| Compound | Symmetry | Case | Functional | Remark | Result |
|---|---|---|---|---|---|
| Hg2SSe | I-42d | (110) surface, 6.4 Å film | r²SCAN+rVV10 | - | ionization potential 5.6 eV |
| Sc<sub>2</sub>PBi | R3m | - | DFT (r2SCAN) | - | density of states within about 0.2 eV of the Fermi level 0.740 states/eV per atom; mean Fermi velocity 3.315 10⁵ m/s |
| GdHg | Pm-3m | (110) surface, 15.7 Å film | DFT (PBEsol) | - | magnetic moment 3.7 μB/atom |
| Cs<sub>2</sub>RbGaF<sub>6</sub> | Fm-3m | (110) surface plane, 12.9 Å thick film | MS-B86bl | - | ionization potential 6.7 eV |
| PdNiGa | P4/nmm | Al substituting for Ga, on 1 of 8 sublattice sites | r²SCAN+SOC | - | density of states within about 0.4 eV of the Fermi level 0.591 states/eV per atom |
| eta-manganese(II) nitride | I4/mmm | (110) surface plane, 4.0 Å thick film | DFT (PBEsol) | not the ground state | surface energy 1.1 J/m2 |
| ordered Ru<sub>2</sub>Si<sub>1.5</sub>Ge<sub>1.5</sub> | C222 | - | hybrid DFT (HSE06) | - | theoretical band gap 0.8 eV |
| SrCaGeO<sub>4</sub> | Cmcm | - | MACE-MPA-0 (machine-learned potential) | - | shear modulus (Hill average) 75.26 GPa; Young's modulus (Hill average) 189.2 GPa; highest zone-centre vibration of the computed cell 741.6 cm⁻¹; energy of mixing from Ca2GeO4 and Sr2GeO4 in the I4/mmm structure 14.86 meV/atom; Poisson's ratio (Hill average) 0.257; longitudinal speed of sound in a polycrystal 6.854 km/s |